Calculated properties

LAK on r2SCAN geometries gives an H atom (of a hydroxyl; nearest O at 0.980 and 1.76 Å; its O has Zn at 1.93 Å (which has 4 O), Zn at 1.98 Å (4 O)) at interstitial H (charge -1; as a hydroxyl; nearest metals Zn at 2.4 Å, Zn at 2.5 Å, Zn at 2.6 Å, Ga at 2.6 Å and Zn at 3.0 Å) in amorphous phase of In-Ga-Zn-O with 1:3:6 cation stoichiometry (remark: such values missed their lab check, which had only other elements; a learned potential made the glass; metals trap two of the electrons, and in HSE06 such forms are almost never as stable as charge +1; includes a lasting rearrangement of the glass) a ²H quadrupole coupling constant C_Q of 0.241 MHz and a η (EFG) of 0.07. transition-state theory on r2SCAN-D4//PBE0-D3(BJ) predicts that the gas-phase reaction TiCl4 + H2S → TiCl3(SH) + HCl (remark: not checked against measurements; the barrier from the reactants' complex may be much higher) has a log10 of the pseudo-first-order rate coefficient (s⁻¹) at 200 °C under 100 Pa of the co-reactant of -4.9, a log10 of the pseudo-first-order rate coefficient (s⁻¹) at 300 °C under 100 Pa of the co-reactant of -3.4 and a log10 of the pseudo-first-order rate coefficient (s⁻¹) at 400 °C under 100 Pa of the co-reactant of -2.4.